- CdZn4S2Se3 (Imm2), -3% biaxial strain in the (100) plane: DD-RSH-CAM calculated smallest direct gap 2.987 eV
- Cd$_{3}$PbS$_{2}$Te$_{2}$ (Pm): MACE-MPA-0 (machine-learned potential) formation energy -0.41 eV/atom
- Sn$_{3}$Te (I$\bar{4}$): PET-OMAD-S (machine-learned potential) shear modulus (Hill average) 7.05 GPa, Young's modulus (Hill average) 20.07 GPa, elastic constant C11 59.16 GPa, elastic constant C12 43.47 GPa, elastic constant C13 33.11 GPa, elastic constant C33 58.65 GPa
- Ca$_{2}$Ir$_{3}$As$_{4}$ (P4mm): DFT (LDA) calculated band gap 0.00 eV
- Na3GaI4 (I4/mmm): DFT (r2SCAN) volume 34.2 Å³/atom
- Cu$_{3}$NbS$_{4}$ (P$\bar{4}$3m), on the lattice of Cu3VS4: DFT-PBEsol electron effective mass 1.18 m_e
- UBC (Cmcm): hybrid DFT (HSE06) calculated band gap 0.00 eV
- Cs$_{2}$SeS$_{2}$ (Cmc2$_{1}$), -1% uniaxial strain along [001]: hybrid DFT (HSE06) lattice constant a 7.899 Å, lattice constant b 11.19 Å, lattice constant c 8.250 Å, density 3.725 g/cm³, mean distance to the nearest neighbour 2.746 Å, shortest distance from S to its first shell of neighbours 2.214 Å